Q: What does rev-vdW-DF2 give for Ru(CO)4 adsorbed on O-precovered Ru(0001) with 10.1 O atoms per nm² (1.59 nm² of surface per periodic cell) (remark: a ligand is bound by another atom than usual)?
A: The nearest-neighbor distance from adsorbate Ru to surface Ru is 2.62 Å, the minimum adsorbate–surface C–Ru distance is 2.07 Å, the minimum adsorbate–surface O–Ru distance is 2.17 Å, the maximum Ru-C bond length within the adsorbate is 1.93 Å, the maximum C-O bond length within the adsorbate is 1.24 Å and the Ru–O bond distance in the adsorbate is 2.35 Å.